First-principles data

Task: estimate the r²SCAN result for a (111)-oriented surface of Ti2Co2GeTe in I-42d, #122 (no spin) (remark: may be polar).
Answer: surface energy σ 1.98 J m-2

Task: estimate the r²SCAN result for Al4Sn3Ta3S20 in P1.
Answer: bulk modulus K 29 GPa